According to ωB97X-D3(BJ), gaseous Si(OMe)2(OtBu)⁻ (singlet, anion of: (tert-butoxo)dimethoxosilicon) has a zero point energy (ZPE) of 5.720 eV.
At the ωB97X-D3(BJ) level, gaseous MoCl5(AsH3) (name: (arsine)pentachloromolybdenum) shows a zero point energy (ZPE) of 0.890 eV.